monoclinic Sn₂Te₅ (C2/m, #12) by r²SCAN -> calculated lowest direct bandgap 0.71 eV
cubic BeZn₃Te₄ (P-43m, #215) by the study of doping limits (r²SCAN+rVV10, against HSE06's band edges) -> n-type dopability limit below the conduction-band minimum (CBM) 1.06 eV, p-type doping limit above the VBM -0.69 eV, larger of the doping-limit offsets EC − E_lim(n) and E_lim(p) − EV 1.06 eV
(100)-oriented monoclinic Rh₉Te₁₆ surface (P2/m, #10) by r²SCAN+rVV10 -> γ_surf 0.67 J/m^2
hexagonal CdY₂ (P6₃/mmc, #194) by r²SCAN -> mass density 5.69 g/cm³, E_hull (compound itself excluded from the hull) 33 meV atom⁻¹, cohesive energy 3.35 eV/atom, electronic density of states at the Fermi level N(EF) 0.37 per eV per atom
body-centered tetragonal NbO₂ (I4₁/a, #88) by r²SCAN -> mass density 5.88 g/cm³, E_hull (compound itself excluded from the hull) -20 meV atom⁻¹, cohesive energy 6.83 eV/atom; vs measured: density 5.9 g/cm³ (X-ray), cohesive energy 6.9272 eV per atom (tetragonal, 0 K)
Ag2HfSe2S (Cmc21) by r²SCAN+rVV10 -> shear modulus μ 12 GPa, Young's modulus of elasticity 33 GPa
anticotunnite Mg₂Si by r²SCAN -> B0 60 GPa; vs measured: Mg2Si (Fm-3m): bulk modulus 55 GPa
tetragonal GaZn₂Ta (P4/mmm, #123) by RPA on RPBE's orbitals, for r²SCAN's lowest face -> RPA surface energy 1.81 J/m^2
tetragonal Ti₂PbBaO₆ (I4mm, #107) by r²SCAN -> cell volume per atom 13.0 Å³ per atom
triclinic Ir₇GaSr₂₄O₄₈ (P-1, #2) by r²SCAN -> mass density 6.29 g/cm³, E_hull (compound itself excluded from the hull) 28 meV atom⁻¹, cohesive energy 5.19 eV/atom, electronic density of states at the Fermi level N(EF) 0.41 per eV per atom
(100)-oriented zinc-blende BiGa surface (F-43m, #216) by r²SCAN -> γ_surf 0.52 J/m^2
orthorhombic Hf₅B₆ (Cmmm, #65) by r²SCAN -> B0 215 GPa
orthorhombic WO₂F₂ (Pmc2₁, #26) by r²SCAN+D4 -> vacuum potential step across an isolated monolayer 0.00 eV
orthorhombic AuZr₃S (Cmcm, #63) by r²SCAN+rVV10 -> shear modulus μ 46 GPa, Young's modulus of elasticity 123 GPa
BiPuO4 (I41/amd) by r²SCAN (remark: with spin-orbit coupling) -> E_hull (compound itself excluded from the hull) 47 meV atom⁻¹
triclinic NbTaTe₄ (P1, #1) by r²SCAN+D4 -> mass density 8.05 g/cm³, E_hull (compound itself excluded from the hull) 10 meV atom⁻¹, electronic density of states at the Fermi level N(EF) 0.37 per eV per atom
orthorhombic ZrPb₂S₄ (Pbam, #55) by G0W0 with spin-orbit coupling -> calculated energy band gap 1.66 eV
cubic ZnNi₁₆Mn₁₅ (Fm-3m, #225) by r²SCAN -> formation enthalpy -0.29 eV/atom
cubic SrBa₂SeO₆ (Fm-3m, #225) by DD-r²SCANH with spin-orbit coupling -> difference between the lowest direct and fundamental band gaps (E_dir − Eg) in DD-r2SCANH 0.00 eV
tetragonal CuLaKTe₄ (P4/nmm, #129) by r²SCAN+rVV10 -> shear modulus μ 18 GPa, Young's modulus of elasticity 46 GPa
orthorhombic Nb₂SrO₄ (Pbcm, #57) by HSE06 -> calculated energy band gap 1.93 eV
orthorhombic Ag₂Sc₇Te₂ (Imm2, #44), elements: metals by r²SCAN+rVV10 -> minimum anti-site pair energy 1.10 eV
monoclinic Bi₃AsTe₆ (Pm, #6), without spin polarization by r²SCAN -> calculated lowest direct bandgap 0.61 eV
Cd3TeSe2 (Fdd2) by r²SCAN+rVV10 -> cell volume per atom 30.4 Å³ per atom
NaCl-type LuTe by GGA-PBEsol -> shear modulus μ 21 GPa, Young's modulus of elasticity 58 GPa
(111)-oriented tetragonal Sc₂La₂O surface (P4/mmm, #123) by r²SCAN+rVV10 -> γ_surf 1.00 J/m^2
Sn5S7 (C2/m), (201) surface by r²SCAN+rVV10 -> γ_surf 0.30 J/m^2
monoclinic RhNiGe₂ (P2₁/m, #11) by r²SCAN -> shear modulus μ 67 GPa, Young's modulus of elasticity 177 GPa
orthorhombic In₂TeS₂ (Cmc2₁, #36) by HSE06 -> calculated energy band gap 1.74 eV
pyrophanite (TiMnO₃) by HSE06 (on a learned potential's structures, which DFT didn't relax again where its forces were small, with any size correction from that potential's own relaxations, and in HSE06's lattice) -> lowest barrier to long-range interstitial Cu migration with the HSE06 hybrid functional 1.232 eV
tetragonal Zn₂CdMgTe₄ (I-42m, #121) by the study of doping limits (r²SCAN, against HSE06's band edges) -> n-type dopability limit below the conduction-band minimum (CBM) 0.11 eV, p-type doping limit above the VBM -0.18 eV, lower of the two doping limits, each measured into the gap from its band edge -0.18 eV
orthorhombic K₂EuWO₈P (Ibca, #73) by r²SCAN, Reuss's bound at 300 K -> r2SCAN-calculated K_Reuss at room temperature 48.7 GPa